zinc-blende AlAs (F-43m); DFT (r2SCAN); modulus of rigidity (Hill average): 45.26 GPa; Young's modulus (Voigt–Reuss–Hill average): 113.4 GPa; elastic tensor component C11: 117.6 GPa; elastic tensor component C12: 55.97 GPa; elastic tensor component C44: 58.55 GPa [observed: shear modulus 44 GPa, Young's modulus 116 GPa, C11 119.3 GPa (zinc blende, 300 K), C12 57.2 GPa (zinc blende, 300 K), C44 57 GPa (zincblende, 298 K)]
ordered Na2Si0.5Ge0.5O3 (Cm), SL with (m, n) = (1, 1); MACE-MPA-0 (machine-learned potential); modulus of rigidity (Hill average): 30.71 GPa; Young's modulus (Voigt–Reuss–Hill average): 78.40 GPa; largest normal-mode wavenumber at the simulation cell's Brillouin-zone center: 950.9 cm-1; Voigt-Reuss-Hill Poisson ratio ν_VRH: 0.277; polycrystalline longitudinal sound velocity: 5.885 km/s; shear sound speed (polycrystalline): 3.271 km/s
ordered Si0.5Ge0.5 (I-4m2), SL with (m, n) = (3, 3); DFT (PBE); modulus of rigidity (Hill average): 54.62 GPa; Young's modulus (Voigt–Reuss–Hill average): 131.8 GPa
CaLaBi (Cmm2), SL with (m, n) = (2, 2); PET-OMAD-S (machine-learned potential); modulus of rigidity (Hill average): 12.63 GPa; Young's modulus (Voigt–Reuss–Hill average): 34.10 GPa
Rh2SiGe (Pmc21), 1 + 1 superlattice; SevenNet-0 (machine-learned potential); modulus of rigidity (Hill average): 41.79 GPa; Young's modulus (Voigt–Reuss–Hill average): 115.3 GPa; largest normal-mode wavenumber at the simulation cell's Brillouin-zone center: 325.6 cm-1; Voigt-Reuss-Hill Poisson ratio ν_VRH: 0.379; polycrystalline longitudinal sound velocity: 4.987 km/s; shear sound speed (polycrystalline): 2.198 km/s
ordered Ta2Mo0.5W0.5Co (P4/mmm), SL with (m, n) = (1, 1); MACE-MPA-0 (machine-learned potential); modulus of rigidity (Hill average): 87.68 GPa; Young's modulus (Voigt–Reuss–Hill average): 235.2 GPa; Voigt-Reuss-Hill Poisson ratio ν_VRH: 0.341; polycrystalline longitudinal sound velocity: 4.941 km/s; shear sound speed (polycrystalline): 2.425 km/s; Debye temperature from elastic constants: 324.4 K
Mn6InGaC2 (Fm-3m), 1 + 1 superlattice; PET-OMat-S (machine-learned potential); modulus of rigidity (Hill average): 67.30 GPa; Young's modulus (Voigt–Reuss–Hill average): 171.9 GPa; Voigt-Reuss-Hill Poisson ratio ν_VRH: 0.278; polycrystalline longitudinal sound velocity: 5.314 km/s; shear sound speed (polycrystalline): 2.949 km/s; Debye temperature from elastic constants: 432.6 K
In4AlGaN6 (Pm), 1 + 1 superlattice; GFN1-xTB (tight binding); modulus of rigidity (Hill average): 34.26 GPa; Young's modulus (Voigt–Reuss–Hill average): 90.28 GPa